First-principles data

| Crystal | Case | Functional | Remark | r(Si_attacked–C_leaving) [Å] | Distance of the molecule's oxygen atom from the attacked silicon atom [Å] | Distance between the O of the molecule and the transferred H [Å] | C(leaving)–H(transferred) distance [Å] |
|---|---|---|---|---|---|---|---|
| a-SiOCN containing 11 at.% H (Si₄₀O₄₀N₁₈C₁₀H₁₄ cell) | reaction Si-C + H2O → Si-OH + H-C of one molecule with one Si-C bond, at one 1.88 Å bond picked as typical, with the attacked Si bonded to 2 O, 1 N and 1 C, and the leaving C to 4 Si at angles of 105°, 111° and 122° to the bond, with the molecule beside it, before it reacts | r2SCAN+rVV10 | the glass is a bond-switching model | 1.88 | 3.66 | 0.97 | 3.91 |